GGA-PBE predicts that alpha-AlF3 (remark: doubtful) has a cell parameter a of 5.085 angstrom. Experimentally, it has a = 4.92 Å (hexagonal).
r²SCAN gives Al5W in P6322, hexagonal an electronic density of states near the Fermi level (within about 0.4 eV) of 0.160 states/eV per atom.
GGA-PBE predicts that Ba2NbO6Ru in P4/mmm, tetragonal (biaxially strained by +1% in the (001) plane) has a magnetization M of 0.1 μB per atom.
r²SCAN gives Ta2Nb4CN2 in C2 (+0.5% uniaxial strain along [001]) a volume of 14 Å^3/atom.
PBEsol+D3 predicts that AlBi2Ga3P2 in Amm2, orthorhombic has a heat of formation of -0.1 eV/atom.
GGA-PBEsol predicts that CaPd5 in P6/mmm, hexagonal has an electronic density of states near the Fermi level (within about 0.2 eV) of 0.880 states/eV per atom.
GGA-PBE predicts that CaCl3Tl in Pm-3m, cubic (remark: without LO-TO splitting) has an ω_max(Γ) of 266 cm⁻¹.
r2SCAN+rVV10 predicts that AsB6N5 in R32, rhombohedral has an average electron effective mass of 0.66 mₑ.
rev-vdW-DF2 predicts that PbBeS2 in P-6m2 has a heat of formation of -0.6 eV/atom.
GGA-PBEsol predicts that Cu2F5Na3 in I4/mmm, tetragonal has a volume of 12 Å^3/atom.
GGA-PBEsol predicts that O2Ti-II in Pbcn, orthorhombic has an εs of 66. Experiment gives O2Ti (phase not stated) a static permittivity of 96 (ceramic, at 6 GHz, ±5%).
HSE06@PBE gives Rb2GeS3 in C2/m (+3% biaxial strain in the (001) plane) a theoretical minimum direct band gap of 3.444 eV.
GFN1-xTB (tight binding) predicts that ordered Sn0.5Ge0.5 in P3m1, trigonal (biaxially strained by +2% in the (0001) plane) has a volume of 29 Å^3/atom.
PET-OMat-S (machine-learned potential) gives ordered WSe0.5Te1.5 in P3m1, trigonal (remark: doubtful: it includes the strain energy of another functional's geometry) a heat of formation of -0.1 eV/atom.
rVV10 gives MoSe3TeW in P1, triclinic (remark: doubtful: it relaxed to a cell whose proportions differ from the given one's by over 8%) a volume of 23 Å^3/atom.
r²SCAN predicts that HfOs2 in P63/mmc, hexagonal (under uniaxial strain of +1.5% in the [11-20] direction, other dimensions fixed) has an electronic density of states near the Fermi level (within about 0.4 eV) of 0.848 states/eV per atom, a strain energy Es of 5.192 meV atom⁻¹ and a σ (uniaxial, tension positive) of 6.466 GPa.